Calculated properties

We ran MACE-MPA-0 (machine-learned potential) on HfSc<sub>2</sub>Pt<sub>2</sub>Ag<sub>3</sub> (#38) (P = 20 GPa) and found that its volume is 16.7 Å^3/atom.